First-principles data

r2SCAN+rVV10 run on sodium calcium actinium bromide NaCaAcBr6 [P-31c] finished: formation energy = -2.15 eV/atom
DFT-HSE06 run on magnesium tin sulfide Mg2SnS4 [Pnma] finished: computed band gap = 3.24 eV; vs measured: band gap = 2.05 eV (orthorhombic, approximate)
r2SCAN+rVV10 shifted to the HSE06 gap run on CdZnTeSe [R3m] finished: computed onset above band gap = 0.09 eV, onset of direct absorption at 10 per μm = 3.13 eV, direct absorption at 589 nm = 3.4 per μm, efficiency of an ideal solar cell 0.5 μm thick by direct absorption = 26.3 %
DFT-r2SCAN run on hafnium rhodium arsenide Hf2Rh5As [Pbam] finished: resistivity times mean free path along worst axis = 408 ×10⁻¹⁶ Ω m²
DFT-r2SCAN run on rubidium sodium tin fluoride RbNa2SnF8 [P2/m] finished: electron mass (at 5° from the normal to the ab plane) = 15 m_e, electron mass (at 5° from a) = 31 m_e
DFT-r2SCAN run on Zr5Ge2Bi2 [Cmce] finished: interband ε2 (3 eV) = 14, interband ε2 (5 eV) = 12
DFT-r2SCAN run on intermetallic ZrCrFe [Amm2] finished: log moment slope with log volume = 1.74, hydrostatic bulk modulus = 103 GPa
DFT-r2SCAN run on dysprosium iron germanide DyFe2Ge2 [I4/mmm] finished: interband ε2 (0.5 eV) = 29, interband ε2 (0.75 eV) = 27, interband ε2 (1 eV) = 27, interband ε2 (1.25 eV) = 26, interband ε2 (1.5 eV) = 24, interband ε2 (2 eV) = 15
DFT-r2SCAN run on intermetallic CaIn6Sn5 [Immm] finished: volume = 26.8 Å³/atom
r2SCAN+U run on bismuth manganese ruthenium oxide BiMnRuO6 [P42nm] finished: log moment slope with log volume = 0.62, hydrostatic bulk modulus = 144 GPa
DFT-r2SCAN run on strontium magnesium palladium germanide SrMgPd2Ge2 [P-3m1] finished: mean Bader basin volume (Sr) = 20.0 Å³, mean Bader basin volume (Mg) = 5.6 Å³, mean Bader basin volume (Pd) = 24.0 Å³, mean Bader basin volume (Ge) = 23.7 Å³
r2SCAN+rVV10 run on lead selenide PbSe2 [C2/m] finished: nearest neighbours (Se–Se) = 2.36 Å, nearest neighbours (Pb–Se) = 2.96 Å
r2SCAN+rVV10 run on Th6Sb3AsP2 [C2/m] finished: states at the Fermi level = 0.39 per eV per atom
DFT-r2SCAN run on intermetallic TiCu3Zn9 [C2/m] finished: volume = 13.7 Å³/atom
DFT-r2SCAN run on intermetallic FeCo4 [I4/m] finished: net magnetic moment = 2.10 μB/atom; vs measured: Fe0.2Co0.8 (alloy): saturation moment per atom = 1.95 μB
r2SCAN+rVV10 run on C16H14BrNO4 [P21] finished: hole mass (along b) = 4.0 m_e, hole mass (at 7° from c) = 18 m_e
r2SCAN+U run on SrBiCoRuO6 [Pc] finished: energy above hull = 10 meV/atom, density = 7.40 g/cm³, formation energy with spin-orbit coupling = -1.700 eV/atom
r2SCAN+U run on potassium strontium neptunium oxide K3Sr2NpO6 [C2/m] finished: volume = 17.5 Å³/atom
DFT-r2SCAN run on RbMgCl3·6H2O [C2/c] finished: energy above hull = 0.0 meV/atom, cohesive energy = 3.57 eV/atom, density = 1.82 g/cm³
DFT-r2SCAN run on calcium rhodium gallium germanide Ca2Rh5Ga2Ge [P4/mbm] finished: interband ε2 (3 eV) = 11, interband ε2 (5 eV) = 8.5
DFT-r2SCAN run on yttrium copper oxide YCuO3 [P63cm] finished: interband ε2 (0.5 eV) = 7.9, interband ε2 (0.75 eV) = 5.1, interband ε2 (1 eV) = 7.7, interband ε2 (1.25 eV) = 6.6, interband ε2 (1.5 eV) = 6.8, interband ε2 (2 eV) = 7.5
r2SCAN+rVV10 run on cesium lithium plutonium selenide CsLiPu2Se4 [Cmcm] finished: electron density of states mass = 10 m_e, effective density of conduction states at 300 K = 8.2e+20 per cm³, distance to the next conduction band of its spin = 0.00 eV, hole mass = 5.4 m_e, hole density of states mass = 4.3 m_e, effective density of valence states at 300 K = 2.2e+20 per cm³
r2SCAN+rVV10 run on lanthanum iridium telluride La2IrTe [R-3m] finished: interband ε2 (0.5 eV) = 2.5, interband ε2 (0.75 eV) = 4.4, interband ε2 (1 eV) = 6.1, interband ε2 (1.25 eV) = 6.8, interband ε2 (1.5 eV) = 6.4, interband ε2 (2 eV) = 8.6
r2SCAN+rVV10 run on rubidium potassium thallium chloride Rb2KTlCl4 [P2/m] finished: energy above hull = 14 meV/atom, cohesive energy = 3.28 eV/atom, density = 3.48 g/cm³, formation energy with spin-orbit coupling = -1.980 eV/atom